Computed values

Calculations on the point defect Sc_Y^0 (site 3 of 3) in GaN6Sc2Y3 in P3m1, No. 156 (36-atom cell, chemical potentials of the pure elements) with GGA-PBEsol yield an E_f of -0.41 eV.

Calculations on the (10-10) surface of K2PtF6 in P-3m1 (5.1 Å film) with HSE06@PBE yield a computed energy band gap of 4.56 eV.

Calculations on the AlGaO3(0001) surface in R-3, No. 148 (d_slab = 13.4 Å) with PBE+D4 (remark: doubtful: it includes the strain energy of another functional's geometry) yield a surface energy γ of 1.37 J/m2.

Calculations on the bismuth antimonide(010) surface in P21/m, No. 11 (d_slab = 6.7 Å) with HSEsol yield an ionization potential (IP) of 4.81 eV.

With MACE-MPA-0 (machine-learned potential), we obtain for Li4Mg4AsP3 in P-43m a polycrystalline shear modulus in the Voigt-Reuss-Hill approximation of 37.87 GPa, a Hill Young's modulus E_H of 93.57 GPa, an ω_max(Γ) of the simulation cell of 380.3 cm⁻¹, a mixing energy relative to LiMgP and LiMgAs in the F-43m structure of 7.967 meV per atom, a Poisson's ratio (Voigt–Reuss–Hill average) of 0.235 and a polycrystalline longitudinal sound velocity of 7.053 km/s.

Calculations on N substituting for O (site 4 of 8) in MgZn3O4 in Pm (6.25% N) with GGA-PBE (remark: doubtful) yield a net spin magnetic moment per cell of 0.377 Bohr magnetons and a largest on-site spin moment of 0.134 Bohr magnetons.

With r²SCAN, we obtain for Cd4SSe2Te in Cm, No. 8 a crystallographic density D_x of 5.397 g/cc, a mean nearest-neighbour (NN) spacing of 2.629 Å, a cell length a of 16.14 Å, a b lattice parameter of 4.377 Å, a lattice constant c of 7.558 Å and a β (conventional cell) of 117.9 °.

Calculations on an ultrathin sheet of MoS6W2 in Cm, No. 8 (thickness of 2 layers) with r2SCAN+D3(BJ) yield a harmonic mean of the directional hole effective masses of 1.145 m_0.

With optB86b-vdW, we obtain for C54 TiSi2 in Fddd a computed energy band gap of 0.00 eV. Experiment gives it a band gap of 0 eV (face-centred orthorhombic, a metal, no gap).

With r2SCAN+rVV10, we obtain for HfO8Sn3 in C222, No. 21 a computed largest gap near E_F of 3.143 eV and a computed HOMO-LUMO gap of 3.143 eV.

With GGA-PBEsol, we obtain for AsLi6O8Sb in P2, No. 3 a cell length a of 5.006 Å, a b lattice parameter of 5.949 Å and a lattice constant c of 5.082 Å.

Calculations on the BaHfLa2O6(001) surface in P21/c, No. 14 (d_slab = 17.4 Å) with WC yield an electron affinity (EA) of 0.43 eV.

Calculations on the point defect Bi_Se (site 1 of 2) in Pb4SSe3 in R-3m, No. 166 (substituted fraction x = 1/12) with DFT-LDA yield a substitutional energy of 1.84 eV.

With GGA-PBE, we obtain for the point defect In_Ge in GeSiW in I4mm, No. 107 (substituted fraction x = 1/9) (remark: doubtful: it includes the strain energy of another functional's geometry) a substitutional energy of 1.29 eV.

With DFT-LDA, we obtain for the CaSb2Zn2(11-20) surface in P-3m1, No. 164 (d_slab = 8.8 Å) a surface energy γ of 0.69 J/m2.

With GGA-PBEsol, we obtain for CaF8Mg3 in Pm-3m, No. 221 a volume per atom of 10.9 Å³ per atom.

Calculations on the chromium arsenide(010) surface in Pnma, No. 62 (d_slab = 7.2 Å) with DFT-LDA (remark: doubtful: it includes the strain energy of another functional's geometry) yield a surface energy γ of 1.63 J/m2.

Calculations on the Ge2O6Sn(001) surface in C2/c, No. 15 (d_slab = 8.0 Å) with SevenNet-0 (machine-learned potential) yield a surface energy γ of 1.30 J/m2.

Calculations on the (110) surface of SrCu2Sb2 in P4/nmm (6.8 Å film) with WC (remark: doubtful) yield a DOS within ~0.2 eV of E_F of 0.444 states/eV per atom.

Calculations on the point defect Sc_Hf in AlCHfNb in P-3m1, No. 164 (25% Sc substitution) with GGA-PBE yield a DOS within ~0.4 eV of E_F of 0.408 states/eV per atom.

With revPBE, we obtain for the point defect N_O in Cu3InO2 in R-3m, No. 166 (substituted fraction x = 1/8) (remark: doubtful: it includes the strain energy of another functional's geometry) a substitutional energy of 2.40 eV.

With GGA-PBEsol, we obtain for Bi3KS6Tl2 in C2/m, No. 12 (remark: doubtful: it relaxed to a cell whose proportions differ from the given one's by over 8%) a formation energy per atom of -0.57 eV/atom.

Calculations on Al4BiLa3O12 in Im-3m, No. 229 with r²SCAN (remark: doubtful: the cell and its end members may not have kept one structure) yield a mixing energy relative to LaAlO3 and BiAlO3 in the Pm-3m structure of -2.031 meV per atom.

Calculations on the (0001) surface plane of tistarite (titanium(III) oxide) (d_slab = 4.6 Å) with r²SCAN yield a WF of 3.06 eV. In the lab, Ti2O3 (R-3c) shows a work function of 3.9 eV (single crystal, (10-12) face, UHV cleaved).

Calculations on the magnesium telluride(10-10) surface in P63mc, No. 186 (d_slab = 12.0 Å) with SevenNet-l3i5 (machine-learned potential) yield a surface energy γ of 0.34 J/m2.

With GGA-PBE, we obtain for the AuPb4Rh(100) surface in I422, No. 97 (d_slab = 7.1 Å) a DOS within ~0.2 eV of E_F of 0.546 states/eV per atom.

Calculations on Sn substituting for Nb in K2NbSbO6 in Fm-3m (1 in 4) with GGA-PBE yield a substitutional energy of 6.25 eV.

Calculations on the silver indium sulfide(11-20) surface in R-3m, No. 166 (d_slab = 3.8 Å) with DFT-LDA yield an ionization potential (IP) of 6.63 eV.

Calculations on Sc3InGaN5 in R3m with SevenNet-0 (machine-learned potential) yield a bulk modulus B of 188 GPa.

Calculations on the Si2TiZr(100) surface in P21/m, No. 11 (d_slab = 10.3 Å) with DFT-LDA yield a WF of 3.92 eV.

Calculations on a neutral Li interstitial in Sn2Si4C5Ge in Pm (24-atom cell) with GGA-PBEsol yield a DOS within ~0.4 eV of E_F of 0.114 states/eV per atom.

Calculations on the (100) surface of NiAl in C2/m (16.0 Å film) with GGA-PBEsol yield a surface energy γ of 2.13 J/m2.